First-principles data

* NH3 adsorbed on amorphous Al2O3 with 7.2 F per nm², coverage 0.90 per nm², intact: r2SCAN+rVV10 (remark: one small patch, and a learned potential made the glass; the surface is metastable, as it has a lower form; a bond of the surface opens) deformation energy of the substrate 0.67 eV, adsorbate preparation energy 0.00 eV, interaction energy of the deformed adsorbate and surface -2.41 eV, non-local van der Waals contribution to the adsorption energy -0.10 eV, change in zero-point energy upon adsorption 0.15 eV, maximum harmonic frequency of the adsorbate 3560 1/cm
* CF4(ads) on surface-fluorinated monoclinic-phase ZrO2(-111) with 18.0 F per 100 Å², molecular adsorption, coverage 0.75 nm⁻²: r2SCAN+rVV10 (remark: the surface is metastable, as it has a lower form) deformation energy of the substrate 0.02 eV, adsorbate preparation energy 0.01 eV, interaction energy of the deformed adsorbate and surface -0.34 eV, non-local van der Waals contribution to the adsorption energy -0.21 eV, change in zero-point energy upon adsorption 0.02 eV, maximum harmonic frequency of the adsorbate 1262 1/cm
* CHF3 adsorbed on fluorinated monoclinic HfO2(001), with 7.6 bridging F per nm², coverage 0.95 per nm², intact: r2SCAN+rVV10 (remark: one of several forms of this termination; the surface is metastable, as it has a lower form) deformation energy of the substrate 0.09 eV, adsorbate preparation energy 0.08 eV, interaction energy of the deformed adsorbate and surface -0.81 eV, non-local van der Waals contribution to the adsorption energy -0.21 eV, change in zero-point energy upon adsorption 0.03 eV, maximum harmonic frequency of the adsorbate 3179 1/cm
* 1-methoxy-2-methyl-2-propanol adsorbed on α-cristobalite SiO2(101) with 4.9 single silanols per nm², coverage 0.61 per nm², intact: r2SCAN+rVV10 deformation energy of the substrate 0.21 eV, adsorbate preparation energy 0.19 eV, interaction energy of the deformed adsorbate and surface -1.51 eV, non-local van der Waals contribution to the adsorption energy -0.32 eV
* MeOH adsorbed on a free monolayer of WSe2, molecular adsorption, coverage 0.66 nm⁻²: r2SCAN+rVV10 deformation energy of the substrate 0.00 eV, adsorbate preparation energy 0.00 eV, interaction energy of the deformed adsorbate and surface -0.23 eV, non-local van der Waals contribution to the adsorption energy -0.14 eV, change in zero-point energy upon adsorption 0.02 eV, maximum harmonic frequency of the adsorbate 3808 1/cm
* β-Si3N4(0001) surface bearing 6.0 NH2 and 6.0 NH per nm², with adsorbed PCl3, molecular adsorption, coverage 0.67 nm⁻²: r2SCAN+rVV10 deformation energy of the substrate 0.04 eV, adsorbate preparation energy 0.07 eV, interaction energy of the deformed adsorbate and surface -0.91 eV, non-local van der Waals contribution to the adsorption energy -0.37 eV, change in zero-point energy upon adsorption 0.02 eV, maximum harmonic frequency of the adsorbate 456 1/cm
* C2H6 on clean CoSi2(111) with a Si-Co-Si trilayer termination, molecular adsorption, coverage 0.91 nm⁻²: r2SCAN+rVV10 deformation energy of the substrate 0.00 eV, adsorbate preparation energy 0.00 eV, interaction energy of the deformed adsorbate and surface -0.20 eV, non-local van der Waals contribution to the adsorption energy -0.15 eV
* atomic F adsorbed on fluorinated anatase TiO2(101), with 5.2 terminal F and 5.2 bridging F per nm², 0.86/nm² coverage: r2SCAN+rVV10 deformation energy of the substrate 1.68 eV, interaction energy of the deformed adsorbate and surface -2.49 eV, non-local van der Waals contribution to the adsorption energy -0.13 eV, change in zero-point energy upon adsorption 0.06 eV, maximum harmonic frequency of the adsorbate 491 1/cm
* W(NtBu)2(NMe2)2 adsorbed on Si(111), with one CH3 on each top Si atom, molecular adsorption, coverage 0.65 nm⁻²: r2SCAN+rVV10 deformation energy of the substrate 0.00 eV, adsorbate preparation energy 0.01 eV, interaction energy of the deformed adsorbate and surface -0.63 eV, non-local van der Waals contribution to the adsorption energy -0.52 eV
* HCl adsorbed on Ge(100)-(2×1), with one SH and one H on each dimer, and every SH on the same side of the row, coverage 0.78 per nm², intact: r2SCAN+rVV10 deformation energy of the substrate 0.05 eV, adsorbate preparation energy 0.04 eV, interaction energy of the deformed adsorbate and surface -0.43 eV, non-local van der Waals contribution to the adsorption energy -0.11 eV, change in zero-point energy upon adsorption 0.04 eV, maximum harmonic frequency of the adsorbate 2232 1/cm
* CF3CH2OH adsorbate on the clean (111) surface of copper, molecular adsorption, coverage 1.14 nm⁻²: r2SCAN+rVV10 deformation energy of the substrate 0.03 eV, adsorbate preparation energy 0.01 eV, interaction energy of the deformed adsorbate and surface -0.54 eV, non-local van der Waals contribution to the adsorption energy -0.28 eV
* SiH2(NEt2)2 adsorbed on bare Si0.5Ge0.5(100), with buckled dimers (p(2×2)), coverage 0.41 per nm², intact: r2SCAN+rVV10 (remark: one random arrangement of the alloy) deformation energy of the substrate 0.47 eV, adsorbate preparation energy 0.67 eV, interaction energy of the deformed adsorbate and surface -2.96 eV, non-local van der Waals contribution to the adsorption energy -0.70 eV
* TiCl4 on θ = 0.5 ML O (threefold hollows, 2×1) on W(110), molecular adsorption, coverage 0.88 nm⁻²: r2SCAN+rVV10 (remark: partly dissociated, with a bond stretched by over 18%; at best metastable, as a reacted form is lower in r2SCAN+rVV10) deformation energy of the substrate 0.60 eV, adsorbate preparation energy 1.97 eV, interaction energy of the deformed adsorbate and surface -4.21 eV, non-local van der Waals contribution to the adsorption energy -0.71 eV, change in zero-point energy upon adsorption 0.01 eV, maximum harmonic frequency of the adsorbate 459 1/cm
* SiH2I2 adsorbate on hydroxylated hexagonal wurtzite ZnO(10-10) with surface densities of 3.0 nm⁻² terminal OH, 3.0 nm⁻² bridging OH and 3.0 nm⁻² H2O, molecular adsorption, coverage 0.75 nm⁻²: r2SCAN+rVV10 (remark: at best metastable, as a reacted form is lower in r2SCAN+rVV10) deformation energy of the substrate 1.52 eV, adsorbate preparation energy 2.27 eV, interaction energy of the deformed adsorbate and surface -5.14 eV, non-local van der Waals contribution to the adsorption energy -0.49 eV, change in zero-point energy upon adsorption 0.04 eV, maximum harmonic frequency of the adsorbate 2310 1/cm
* HfCl4 adsorbed on 4H-SiC(0001) with monolayer OH termination of the top Si atoms, molecular adsorption, coverage 1.02 nm⁻²: r2SCAN+rVV10 (remark: an idealized termination) deformation energy of the substrate 0.01 eV, adsorbate preparation energy 0.01 eV, interaction energy of the deformed adsorbate and surface -0.46 eV, non-local van der Waals contribution to the adsorption energy -0.32 eV, change in zero-point energy upon adsorption 0.01 eV, maximum harmonic frequency of the adsorbate 398 1/cm
* pyridine adsorbed on hydroxylated bixbyite Y2O3(111), with 3.1 bridging OH per nm², molecular adsorption, coverage 0.52 nm⁻²: r2SCAN+rVV10 deformation energy of the substrate 0.16 eV, adsorbate preparation energy 0.01 eV, interaction energy of the deformed adsorbate and surface -1.27 eV, non-local van der Waals contribution to the adsorption energy -0.39 eV